When Ga on the Si site complexed with B on the Si site in 4H-SiC (#186) (4H polytype, charge -1, spin 1/2, on the hexagonal site of Si and the hexagonal site of Si, about C1 symmetry, nucleus: B with 4 C at 1.67 to 1.82 Å, part of the defect, 1.67 Å from the atom with the most spin) is calculated with r2SCAN on HSE06 geometries (remark: in a test radical the isotropic part was over 25% off the all-electron value), the isotropic ¹¹B hyperfine coupling a is -19.9 MHz and the axial ¹¹B hyperfine coupling b (A∥ = a + 2b) is 1.56 MHz.
When Cu on the B site in c-BN (charge -1, spin 1/2, about Cs symmetry, nucleus: B with 4 N at 1.51 to 1.59 Å, 2.57 Å from the atom with the most spin, mean of 2 alike) is calculated with HSE06 (remark: in a test radical the isotropic part was over 25% off the all-electron value), the isotropic ¹¹B hyperfine coupling a is -2.46 MHz and the axial ¹¹B hyperfine coupling b (A∥ = a + 2b) is 1.02 MHz.